First-principles data

c-BN, C-on-N substitution complexed with a C-on-N substitution, charge -1, spin 1/2, about C2v symmetry, nucleus: B with 4 N at 1.55 to 1.57 Å, 3.05 Å from the atom with the most spin, mean of 4 alike by DD-PBE0 on HSE06 geometries → isotropic hyperfine parameter a for ¹¹B 1.11 MHz, dipolar hyperfine coupling T of ¹¹B (A∥ = a$_{iso}$ + 2T) 0.74 MHz, boron-11 quadrupole coupling constant (QCC) -0.13 MHz, N↑ − N↓ in the atom's Voronoi cell 0.003 electrons